Simulation summary

Formula, Symmetry, System, Method, Result
rhombohedral Cd3 Hg1 S2 Se2, "R3m, rhombohedral", (112̄0) in-plane biaxial strain of +1.6%, HSE06, unit-cell parameter a 4.295 Å; cell length c 42.46 Å; D_calc 5.668 g/cc; mean nearest-neighbour (NN) spacing 2.606 Å; shortest Cd–neighbor distance in the first coordination shell 2.572 Å; d_max from Cd to its first coordination shell 2.687 Å
FeNi9Cu2, P4/mmm, +1.2% uniaxial strain along [001], r²SCAN, unit-cell parameter a 3.495 Å; cell length c 10.60 Å; D_calc 9.120 g/cc; mean nearest-neighbour (NN) spacing 2.471 Å; shortest Fe–neighbor distance in the first coordination shell 2.471 Å; d_max from Fe to its first coordination shell 2.478 Å